Simulation summary

gallium nitride, F(i) defect | the study of a defect (r2SCAN, against HSE06's band edges) | defect formation energy for a midgap Fermi level, minimized over the allowed atomic chemical potentials: 4.03 eV | interstitial formation energy at mid-gap (elemental reference): 0.25 eV
orthorhombic Bi24V2O41 (P222, no. 16), Ru(Bi) defect | the study of a defect (r2SCAN, against HSE06's band edges) | defect formation energy for a midgap Fermi level, minimized over the allowed atomic chemical potentials: 0.54 eV
triclinic In3AsSe6 (P-1, no. 2), Pd(As) defect | the study of a defect (r2SCAN+rVV10, against HSE06's band edges) | defect formation energy for a midgap Fermi level, minimized over the allowed atomic chemical potentials: 0.84 eV
Ge2TeSe (Pm), interstitial F | the study of a defect (r2SCAN+rVV10, against HSE06's band edges) | defect formation energy for a midgap Fermi level, minimized over the allowed atomic chemical potentials: 0.83 eV | interstitial formation energy at mid-gap (elemental reference): -2.48 eV
rhombohedral Bi6MoO12 (R-3, no. 148), Zn(i) defect | the study of a defect (r2SCAN, against HSE06's band edges, with one trapped carrier's self-interaction removed) | defect formation energy for a midgap Fermi level, minimized over the allowed atomic chemical potentials: -0.10 eV | interstitial formation energy at mid-gap (elemental reference): -1.23 eV
orthorhombic Mg2CdSeS2 (Cmc2_1, no. 36), As(Se) defect | the study of a defect (r2SCAN+rVV10, against HSE06's band edges) | defect formation energy for a midgap Fermi level, minimized over the allowed atomic chemical potentials: 1.41 eV
zircon-type ZrSiO4, Y(Zr) defect | the study of a defect (r2SCAN, against HSE06's band edges, with one trapped carrier's self-interaction removed) | defect formation energy for a midgap Fermi level, minimized over the allowed atomic chemical potentials: -0.30 eV
monoclinic boron carbide (Cm, no. 8), Mn(B) defect | the study of a defect (r2SCAN, against HSE06's band edges) | defect formation energy for a midgap Fermi level, minimized over the allowed atomic chemical potentials: 2.19 eV
Ir3Si5 (P21/c), interstitial Mg | the study of a defect (r2SCAN, against HSE06's band edges) | defect formation energy for a midgap Fermi level, minimized over the allowed atomic chemical potentials: 1.61 eV | interstitial formation energy at mid-gap (elemental reference): 1.11 eV
rock-salt CaO (Fm-3m), interstitial Se | the study of a defect (r2SCAN, against HSE06's band edges) | defect formation energy for a midgap Fermi level, minimized over the allowed atomic chemical potentials: 5.82 eV | interstitial formation energy at mid-gap (elemental reference): 5.76 eV
monoclinic ScAl3N4 (Cm, no. 8), F(i) defect | the study of a defect (r2SCAN, against HSE06's band edges, with one trapped carrier's self-interaction removed) | defect formation energy for a midgap Fermi level, minimized over the allowed atomic chemical potentials: 2.83 eV | interstitial formation energy at mid-gap (elemental reference): -1.74 eV
14H-SiC (P3m1), interstitial He | the study of a defect (r2SCAN, against HSE06's band edges) | defect formation energy for a midgap Fermi level, minimized over the allowed atomic chemical potentials: 2.50 eV | interstitial formation energy at mid-gap (elemental reference): 2.50 eV
tetragonal Zr3TiO8 (I-42m, no. 121), Sb(Ti) defect | the study of a defect (r2SCAN, against HSE06's band edges) | defect formation energy for a midgap Fermi level, minimized over the allowed atomic chemical potentials: -0.07 eV
cubic Sc3Ga5O12 (Ia-3d, no. 230), Li(i) defect | the study of a defect (r2SCAN, against HSE06's band edges, with one trapped carrier's self-interaction removed) | defect formation energy for a midgap Fermi level, minimized over the allowed atomic chemical potentials: 1.55 eV | interstitial formation energy at mid-gap (elemental reference): -0.79 eV
monoclinic Pb8Zr5Ti3O24 (Pm, no. 6), Sc(Zr) defect | the study of a defect (r2SCAN, against HSE06's band edges, with one trapped carrier's self-interaction removed) | defect formation energy for a midgap Fermi level, minimized over the allowed atomic chemical potentials: -0.26 eV
trigonal MgZn7O8 (P3m1, no. 156), Cu(Mg) defect | the study of a defect (r2SCAN, against HSE06's band edges) | defect formation energy for a midgap Fermi level, minimized over the allowed atomic chemical potentials: 0.78 eV
defect spinel Zn2Ti3O8, Rh(Ti) defect | the study of a defect (r2SCAN, against HSE06's band edges) | defect formation energy for a midgap Fermi level, minimized over the allowed atomic chemical potentials: 0.79 eV | formation energy of the defect on its preferred site (Fermi level at midgap, most favourable chemical potentials): 0.79 eV
In4As3P (Pmm2), interstitial F | the study of a defect (r2SCAN+rVV10, against HSE06's band edges) | defect formation energy for a midgap Fermi level, minimized over the allowed atomic chemical potentials: 0.88 eV | interstitial formation energy at mid-gap (elemental reference): -2.67 eV
rhombohedral CdIn4As4S (R3m, no. 160), O(i) defect | the study of a defect (r2SCAN+rVV10, against HSE06's band edges) | defect formation energy for a midgap Fermi level, minimized over the allowed atomic chemical potentials: 1.79 eV | interstitial formation energy at mid-gap (elemental reference): -0.91 eV
cubic Ga4As3P (P-43m, no. 215), Si(As) defect | the study of a defect (r2SCAN, against HSE06's band edges) | defect formation energy for a midgap Fermi level, minimized over the allowed atomic chemical potentials: 0.18 eV
cubic Cd7ZnTe8 (F-43m, no. 216), Ag(Cd) defect | the study of a defect (r2SCAN+rVV10, against HSE06's band edges) | defect formation energy for a midgap Fermi level, minimized over the allowed atomic chemical potentials: 0.25 eV | formation energy of the defect on its preferred site (Fermi level at midgap, most favourable chemical potentials): 0.25 eV
orthorhombic scandium(III) sulfide (Fddd, no. 70), Ca(Sc) defect | the study of a defect (r2SCAN, against HSE06's band edges) | defect formation energy for a midgap Fermi level, minimized over the allowed atomic chemical potentials: 0.69 eV
tetragonal Al2SbAs (I-42d, no. 122), Mg(Al) defect | the study of a defect (r2SCAN+rVV10, against HSE06's band edges) | defect formation energy for a midgap Fermi level, minimized over the allowed atomic chemical potentials: 0.39 eV
zinc oxide, Tl(Zn) defect | the study of a defect (r2SCAN, against HSE06's band edges, with one trapped carrier's self-interaction removed) | defect formation energy for a midgap Fermi level, minimized over the allowed atomic chemical potentials: 0.33 eV